DFT results

Task: estimate the DFT (PBEsol) result for Si replacing Ga in tetragonal NbPt$_9$Ga$_2$ (No. 123) (1/4 substitution).
Answer: substitution energy 0.20 eV

Task: estimate the rMS-RPBEl result for Y replacing Sr (16-fold site) in monoclinic Sr$_3$Ag$_{11}$ (No. 12) (1/6 substitution) (remark: doubtful: it includes the strain energy of another functional's geometry).
Answer: substitution energy -0.15 eV

Task: estimate the DFT-LDA result for Te replacing Se (next to 6 Pb) in trigonal MgPb$_2$Se$_3$ (No. 164) (1/12 substitution) (remark: doubtful: it includes the strain energy of another functional's geometry).
Answer: substitution energy 0.65 eV

Q: What does HSE12s give for a nanosheet of monoclinic ordered W$_{0.5}$Mo$_{0.5}$S$_{1.5}$Se$_{0.5}$ (No. 10) (layer count 1) (remark: doubtful)?
A: The electron affinity is 3.76 eV.

Q: What does DFT (PBEsol) give for Li replacing vanadium (7-fold site) in tetragonal V$_5$S$_4$ (No. 87) (1/15 substitution)?
A: The substitution energy is 0.31 eV.

Task: estimate the AM05 result for a neutral Ti-on-Zr antisite in CrTi2ZrN4 (P4/mmm) (32-atom cell).
Answer: density of states within about 0.4 eV of the Fermi level 0.442 states/eV per atom, spin polarisation near the Fermi level 6.27 % and largest spin moment on one atom 2.563 μB

Task: estimate the HSE06 hybrid DFT result for RbScHgBr6 (P312) (remark: doubtful).
Answer: hole mass (harmonic mean over directions) 3.325 m_e

Task: estimate the rMS-RPBEl result for the (010) facet of monoclinic BiTeS (No. 12) (6.4 Å thick layer).
Answer: work function 3.94 eV

Q: What does DFT (PBEsol) give for orthorhombic IrBiS (No. 29)?
A: The mean electron effective mass is 0.86 m_e.

Q: What does r2SCAN meta-GGA give for neutral antisite Al on the Ga sublattice (next to 1 Al and 1 Ga) in triclinic La$_3$Ga$_3$Al (No. 2) (28-atom simulation cell)?
A: The mean outward shift of the defect site's first shell of neighbours is 0.018 Å and the largest shift of a host atom is 0.039 Å.

Q: What does HSE12s give for monoclinic SrTaF$_7$ (No. 11)?
A: The computed smallest direct gap is 8.584 eV.

Task: estimate the DFT (PBEsol) result for the (010) facet of monoclinic In$_3$Se$_4$ (No. 12) (9.9 Å thick layer).
Answer: surface energy 0.38 J/m2